Calculated properties

Within r2SCAN, a Ni substitutional on Mo (Ni(Mo)) in MoSi₂ (molybdenum silicide) [I4/mmm] (element-rich limits at μi = μi(pure element) or where a vacancy formation energy reaches zero, other compounds neglected) (remark: not checked against measurements; may not be converged with the cell's size) is found to have a defect formation energy of dissolved Ni, Mo-rich chemical potentials, bulk Ni reference of 2.38 eV and a defect formation energy of dissolved Ni, Si-rich chemical potentials, bulk Ni reference of 0.97 eV. One He atom in densified SiO₂ glass (at the minimum-energy site of one simulation cell, centre 3.01 Å from the closest atom of the guest-free glass, closest contact He···O = 3.01 Å) was studied in r²SCAN+rVV10 (remark: not checked against measurements; the glass is a bond-switching model), where its incorporation energy E_inc (free-gas reference, negative means bound) equals -0.05 eV and its change in zero-point energy on dissolution equals 0.02 eV.